compound & symmetry & case & method & remark & result \\
\hline
RuCa$_4$ & Pm$\bar{3}$m, #221 & - & vdW-DF3-opt2 & - & average DOS within approximately ±0.2 eV of the Fermi level 0.932 states/eV per atom; VRH shear modulus G 14.91 GPa; modulus of elasticity (Hill average) 38.08 GPa; c$_{11}$ 59.34 GPa; c$_{12}$ 13.06 GPa; c$_{44}$ 11.02 GPa \\
CuIrZr & Cmcm, #63 & - & HSEsol+SOC & - & average DOS within approximately ±0.2 eV of the Fermi level 0.449 states/eV per atom \\
AlAuNb & I4mm, #107 & - & WC & - & average DOS within approximately ±0.2 eV of the Fermi level 0.586 states/eV per atom; average Fermi velocity 3.665 10⁵ m/s; energy per atom referenced to the P63/mmc structure -5.04 meV per atom \\
HfCo3B & Pm-3m & - & HSE06 & doubtful: the average over energy may be far from the value at the Fermi level itself, and can even change the other way & average DOS within approximately ±0.2 eV of the Fermi level 0.094 states/eV per atom \\
PdCoHf$_2$Ge$_2$ & P3m1, #156 & - & HSE06 & - & average DOS within approximately ±0.2 eV of the Fermi level 0.345 states/eV per atom \\
Ni$_2$Ti & Fd$\bar{3}$m, #227 & uniaxial strain ∥ [001]: +1.6%, transverse dimensions constant & PBEsol & - & average DOS within approximately ±0.2 eV of the Fermi level 1.343 states/eV per atom; strain energy per atom 2.946 meV per atom; uniaxial stress (tension positive) 4.746 GPa \\
B11 CuTi & - & +3% biaxial strain parallel to (110), zero out-of-plane strain & HSE06 & - & average DOS within approximately ±0.2 eV of the Fermi level 0.483 states/eV per atom; average Fermi velocity 4.547 10⁵ m/s; strain energy per atom 25.06 meV per atom; mean in-plane stress σ$_∥$ (positive = tensile) 8.690 GPa \\
RhTeS$_2$ & C2/m, #12 & +0.8% isotropic strain within the (001) plane & N12 & - & average DOS within approximately ±0.2 eV of the Fermi level 0.313 states/eV per atom; average Fermi velocity 5.826 10⁵ m/s; strain energy per atom 1.251 meV per atom; mean in-plane stress σ$_∥$ (positive = tensile) 1.292 GPa \\
ZrLaB$_4$ & P6/mmm, #191 & - & HSE06 & - & average DOS within approximately ±0.2 eV of the Fermi level 0.225 states/eV per atom \\
HgNi$_4$Sb & C2/m, #12 & - & AM05 & - & average DOS within approximately ±0.2 eV of the Fermi level 0.730 states/eV per atom \\
AlWO$_4$ & Cmmm, #65 & +3.6% biaxial strain parallel to (010), zero out-of-plane strain & rSCAN & - & average DOS within approximately ±0.2 eV of the Fermi level 0.176 states/eV per atom; strain energy per atom 49.62 meV per atom; mean in-plane stress σ$_∥$ (positive = tensile) 20.93 GPa \\
Pd$_2$ZrSr & P4/mmm, #123 & -1.5% biaxial strain parallel to (001), zero out-of-plane strain & PBEsol & - & average DOS within approximately ±0.2 eV of the Fermi level 0.661 states/eV per atom; strain energy per atom 5.870 meV per atom; mean in-plane stress σ$_∥$ (positive = tensile) -3.005 GPa \\